Calculated properties

We ran EAM (force field) on Mg3Zr4 (I4/mmm) and found that its Voigt–Reuss–Hill shear modulus is 28.65 GPa, its aggregate Young's modulus Y (VRH) is 76.75 GPa, its c11 is 139.5 GPa, its c12 is 41.28 GPa, its c13 is 66.21 GPa and its c33 is 94.67 GPa.
We ran PET-OMat-S (machine-learned potential) on Mo₅WSi₂ (P4̄m2) and found that its Voigt–Reuss–Hill shear modulus is 135.4 GPa, its aggregate Young's modulus Y (VRH) is 343.9 GPa, its highest Γ-point phonon frequency of the simulation cell is 328.6 cm^-1, its mixing enthalpy with respect to Pm3̄n Mo₃Si and Pm3̄n W₃Si is 0.007 meV/atom, its Poisson's ratio νH in the Hill approximation is 0.270 and its longitudinal sound speed in the polycrystalline material is 6.530 km s⁻¹.
When Ta4CoAl (P4/mcc) is calculated with MACE-MPA-0 (machine-learned potential), the Voigt–Reuss–Hill shear modulus is 80.81 GPa, the aggregate Young's modulus Y (VRH) is 215.7 GPa, the c11 is 317.9 GPa, the c12 is 180.1 GPa, the c13 is 157.4 GPa and the c33 is 332.3 GPa.
When Rb₂NiS₂ (Immm) is calculated with GGA-PBEsol, the Voigt–Reuss–Hill shear modulus is 17.71 GPa, the aggregate Young's modulus Y (VRH) is 45.95 GPa and the Poisson's ratio νH in the Hill approximation is 0.297.
We ran MACE-MPA-0 (machine-learned potential) on Zn₃Cd₅S₈ (Cm) and found that its Voigt–Reuss–Hill shear modulus is 20.39 GPa, its aggregate Young's modulus Y (VRH) is 54.57 GPa, its highest Γ-point phonon frequency of the simulation cell is 300.8 cm^-1, its mixing enthalpy with respect to P63mc ZnS and P63mc CdS is 14.98 meV/atom, its Poisson's ratio νH in the Hill approximation is 0.338 and its longitudinal sound speed in the polycrystalline material is 4.342 km s⁻¹.
When ZnHg₄Se₂Te₃ (Cm) is calculated with Stillinger-Weber (force field), the Voigt–Reuss–Hill shear modulus is 17.33 GPa, the aggregate Young's modulus Y (VRH) is 46.46 GPa, the highest Γ-point phonon frequency of the simulation cell is 292.2 cm^-1, the mixing enthalpy with respect to Imm2 Zn₅Se₂Te₃ and Imm2 Hg₅Se₂Te₃ is 5.828 meV/atom, the Poisson's ratio νH in the Hill approximation is 0.341 and the longitudinal sound speed in the polycrystalline material is 3.041 km s⁻¹.
When CsHgFCl₂ (P2₁/m) is calculated with SevenNet-l3i5 (machine-learned potential), the Voigt–Reuss–Hill shear modulus is 3.50 GPa, the aggregate Young's modulus Y (VRH) is 9.35 GPa, the Poisson's ratio νH in the Hill approximation is 0.334, the longitudinal sound speed in the polycrystalline material is 1.763 km s⁻¹, the shear sound speed (polycrystalline) is 0.880 km s⁻¹ and the ΘD (elastic) is 93.49 K.
When Mg₂MnSe₃ (Imm2) is calculated with GGA-PBEsol (remark: not the ground state), the Voigt–Reuss–Hill shear modulus is 14.22 GPa, the aggregate Young's modulus Y (VRH) is 39.02 GPa, the largest single-site spin moment (m_max) is 4.245 Bohr magnetons, the Poisson's ratio νH in the Hill approximation is 0.372, the longitudinal sound speed in the polycrystalline material is 4.341 km s⁻¹ and the shear sound speed (polycrystalline) is 1.962 km s⁻¹.
We ran PET-OMat-S (machine-learned potential) on Ba₂AgAuAs₂ (P6̄m2) and found that its Voigt–Reuss–Hill shear modulus is 28.17 GPa, its aggregate Young's modulus Y (VRH) is 70.83 GPa, its c11 is 105.3 GPa, its c12 is 36.69 GPa, its c13 is 25.96 GPa and its c33 is 65.14 GPa.
We ran PET-MAD-S 1.6 (machine-learned potential) on lithium hexafluoroplumbate (P3̄1m) and found that its Voigt–Reuss–Hill shear modulus is 36.56 GPa, its aggregate Young's modulus Y (VRH) is 91.39 GPa, its c11 is 99.15 GPa, its c12 is 32.48 GPa, its c13 is 44.68 GPa and its c33 is 109.1 GPa.
When NaLi₃Cu₂As₂ (Pm) is calculated with PET-MAD-S 1.6 (machine-learned potential), the Voigt–Reuss–Hill shear modulus is 21.47 GPa, the aggregate Young's modulus Y (VRH) is 54.28 GPa, the highest Γ-point phonon frequency of the simulation cell is 340.1 cm^-1, the mixing enthalpy with respect to Cmcm Na₂CuAs and Cmcm Li₂CuAs is 24.76 meV/atom, the Poisson's ratio νH in the Hill approximation is 0.264 and the longitudinal sound speed in the polycrystalline material is 4.149 km s⁻¹.
We ran SevenNet-l3i5 (machine-learned potential) on Ag5F3Br2 (C2/m) (remark: doubtful: it relaxed to a cell whose proportions differ from the given one's by over 8%) and found that its Voigt–Reuss–Hill shear modulus is 4.94 GPa, its aggregate Young's modulus Y (VRH) is 14.31 GPa, its Poisson's ratio νH in the Hill approximation is 0.449, its longitudinal sound speed in the polycrystalline material is 2.859 km s⁻¹, its shear sound speed (polycrystalline) is 0.870 km s⁻¹ and its ΘD (elastic) is 110.2 K.
We ran r²SCAN on LiNbCoAl (F4̄3m) and found that its Voigt–Reuss–Hill shear modulus is 101.9 GPa, its aggregate Young's modulus Y (VRH) is 250.6 GPa, its c11 is 267.6 GPa, its c12 is 98.46 GPa, its c44 is 115.4 GPa and its Poisson's ratio νH in the Hill approximation is 0.230.
We ran PET-OMAD-S (machine-learned potential) on AgPdAu₂Sn₁₆ (P2) and found that its Voigt–Reuss–Hill shear modulus is 10.61 GPa, its aggregate Young's modulus Y (VRH) is 30.03 GPa, its highest Γ-point phonon frequency of the simulation cell is 155.2 cm^-1, its mixing enthalpy with respect to P2/c PdAuSn₈ and P2/c AgAuSn₈ is 0.546 meV/atom, its Poisson's ratio νH in the Hill approximation is 0.416 and its longitudinal sound speed in the polycrystalline material is 2.938 km s⁻¹.
We ran GGA-PBEsol on YScInN₃ (Pmmn) and found that its Voigt–Reuss–Hill shear modulus is 109.9 GPa, its aggregate Young's modulus Y (VRH) is 274.6 GPa, its Poisson's ratio νH in the Hill approximation is 0.250, its longitudinal sound speed in the polycrystalline material is 7.208 km s⁻¹ and its shear sound speed (polycrystalline) is 4.163 km s⁻¹.
We ran PET-OMAD-S (machine-learned potential) on Ti2GaSi3 (Amm2) and found that its Voigt–Reuss–Hill shear modulus is 97.30 GPa, its aggregate Young's modulus Y (VRH) is 232.7 GPa, its Poisson's ratio νH in the Hill approximation is 0.196, its longitudinal sound speed in the polycrystalline material is 7.290 km s⁻¹, its shear sound speed (polycrystalline) is 4.484 km s⁻¹ and its ΘD (elastic) is 607.2 K.
When PdNi₃GeSi (P3m1) is calculated with PET-OMat-S (machine-learned potential), the Voigt–Reuss–Hill shear modulus is 52.38 GPa, the aggregate Young's modulus Y (VRH) is 142.5 GPa, the c11 is 282.0 GPa, the c12 is 184.4 GPa, the c13 is 114.4 GPa and the c33 is 199.8 GPa.
When SrYZn₂Ga₂ (P3̄m1) is calculated with MACE-MPA-0 (machine-learned potential), the Voigt–Reuss–Hill shear modulus is 37.25 GPa, the aggregate Young's modulus Y (VRH) is 89.18 GPa, the c11 is 126.5 GPa, the c12 is 26.58 GPa, the c13 is 25.97 GPa and the c33 is 59.09 GPa.
When C₂Sn₅Pb (Pmm2) is calculated with PET-OMat-S (machine-learned potential), the Voigt–Reuss–Hill shear modulus is 14.05 GPa, the aggregate Young's modulus Y (VRH) is 38.45 GPa, the highest Γ-point phonon frequency of the simulation cell is 552.7 cm^-1, the Poisson's ratio νH in the Hill approximation is 0.368, the longitudinal sound speed in the polycrystalline material is 3.205 km s⁻¹ and the shear sound speed (polycrystalline) is 1.465 km s⁻¹.
When Zn₄SiGeO₈ (I4̄) is calculated with SevenNet-0 (machine-learned potential), the Voigt–Reuss–Hill shear modulus is 39.19 GPa, the aggregate Young's modulus Y (VRH) is 106.2 GPa, the highest Γ-point phonon frequency of the simulation cell is 854.9 cm^-1, the mixing enthalpy with respect to I4̄2d Zn₂SiO₄ and I4̄2d Zn₂GeO₄ is 3.756 meV/atom, the Poisson's ratio νH in the Hill approximation is 0.354 and the longitudinal sound speed in the polycrystalline material is 6.045 km s⁻¹.
When GaSn₂Bi (I4̄2d) is calculated with MACE-MPA-0 (machine-learned potential), the Voigt–Reuss–Hill shear modulus is 9.13 GPa, the aggregate Young's modulus Y (VRH) is 25.33 GPa, the c11 is 45.73 GPa, the c12 is 32.72 GPa, the c13 is 32.83 GPa and the c33 is 48.02 GPa.
When NaSi₆ (Cmcm) is calculated with MACE-MPA-0 (machine-learned potential) (remark: doubtful: it relaxed to a cell whose proportions differ from the given one's by over 8%), the Voigt–Reuss–Hill shear modulus is 34.30 GPa, the aggregate Young's modulus Y (VRH) is 87.42 GPa, the Poisson's ratio νH in the Hill approximation is 0.274, the longitudinal sound speed in the polycrystalline material is 6.861 km s⁻¹, the shear sound speed (polycrystalline) is 3.826 km s⁻¹ and the ΘD (elastic) is 472.1 K.
When Si₂GeC₂ (Cm) is calculated with PET-OMat-S (machine-learned potential), the Voigt–Reuss–Hill shear modulus is 119.7 GPa, the aggregate Young's modulus Y (VRH) is 285.8 GPa, the highest Γ-point phonon frequency of the simulation cell is 790.3 cm^-1, the mixing enthalpy with respect to Imm2 Ge₃C₂ and Imm2 Si₃C₂ is -28.79 meV/atom, the Poisson's ratio νH in the Hill approximation is 0.194 and the theoretical Vickers hardness (Hv, empirical model) is 18.07 GPa.
We ran rigid-ion Morse (force field) on NiTi2O5 (Cmcm) (remark: doubtful: it relaxed to a cell whose proportions differ from the given one's by over 8%) and found that its Voigt–Reuss–Hill shear modulus is 78.53 GPa, its aggregate Young's modulus Y (VRH) is 203.7 GPa, its Poisson's ratio νH in the Hill approximation is 0.297, its longitudinal sound speed in the polycrystalline material is 8.035 km s⁻¹, its shear sound speed (polycrystalline) is 4.317 km s⁻¹ and its ΘD (elastic) is 634.9 K.
We ran PET-OMat-S (machine-learned potential) on Ga₂Al₂BP₅ (Cm) and found that its Voigt–Reuss–Hill shear modulus is 57.20 GPa, its aggregate Young's modulus Y (VRH) is 141.3 GPa, its highest Γ-point phonon frequency of the simulation cell is 652.4 cm^-1, its mixing enthalpy with respect to Cm Ga₂Al₃P₅ and Cm Ga₂B₃P₅ is 53.12 meV/atom, its Poisson's ratio νH in the Hill approximation is 0.236 and its theoretical Vickers hardness (Hv, empirical model) is 8.637 GPa.
We ran MACE-MPA-0 (machine-learned potential) on Al₅AsSb₄ (Imm2) and found that its Voigt–Reuss–Hill shear modulus is 25.99 GPa, its aggregate Young's modulus Y (VRH) is 67.39 GPa, its Poisson's ratio νH in the Hill approximation is 0.296, its theoretical Vickers hardness (Hv, empirical model) is 3.925 GPa, its longitudinal sound speed in the polycrystalline material is 4.699 km s⁻¹ and its shear sound speed (polycrystalline) is 2.528 km s⁻¹.
We ran PET-OMat-S (machine-learned potential) on Hf₃Co₂Au₃ (P6̄2m) and found that its Voigt–Reuss–Hill shear modulus is 58.61 GPa, its aggregate Young's modulus Y (VRH) is 155.7 GPa, its c11 is 243.5 GPa, its c12 is 116.6 GPa, its c13 is 110.0 GPa and its c33 is 204.3 GPa.
We ran rVV10 on tetragonal antiperovskite Li₂HOCl and found that its Voigt–Reuss–Hill shear modulus is 14.40 GPa, its aggregate Young's modulus Y (VRH) is 37.19 GPa, its c11 is 58.56 GPa, its c12 is 47.05 GPa and its c13 is 22.22 GPa.
When Mg₂ZnBN₃ (I4/mmm) is calculated with MACE-MPA-0 (machine-learned potential), the Voigt–Reuss–Hill shear modulus is 50.23 GPa, the aggregate Young's modulus Y (VRH) is 130.9 GPa, the highest Γ-point phonon frequency of the simulation cell is 1741 cm^-1, the mixing enthalpy with respect to P4/mmm Mg₃BN₃ and P4/mmm Zn₃BN₃ is 2.725 meV/atom, the Poisson's ratio νH in the Hill approximation is 0.303 and the longitudinal sound speed in the polycrystalline material is 6.974 km s⁻¹.
We ran PET-OMat-S (machine-learned potential) on Fe₂ZnAl (I4̄m2) and found that its Voigt–Reuss–Hill shear modulus is 49.34 GPa, its aggregate Young's modulus Y (VRH) is 131.7 GPa, its c11 is 162.0 GPa, its c12 is 138.1 GPa, its c13 is 106.1 GPa and its c33 is 174.9 GPa.
When Ta₃WMo₂ (P4/mmm) is calculated with SevenNet-0 (machine-learned potential), the Voigt–Reuss–Hill shear modulus is 41.90 GPa, the aggregate Young's modulus Y (VRH) is 118.8 GPa, the c11 is 300.1 GPa, the c12 is 208.8 GPa, the c13 is 207.8 GPa and the c33 is 298.3 GPa.
When Ga₃PAsSb (Cmc2₁) is calculated with GGA-PBEsol, the Voigt–Reuss–Hill shear modulus is 40.21 GPa, the aggregate Young's modulus Y (VRH) is 100.4 GPa, the Poisson's ratio νH in the Hill approximation is 0.248, the theoretical Vickers hardness (Hv, empirical model) is 6.072 GPa and the longitudinal sound speed in the polycrystalline material is 4.835 km s⁻¹.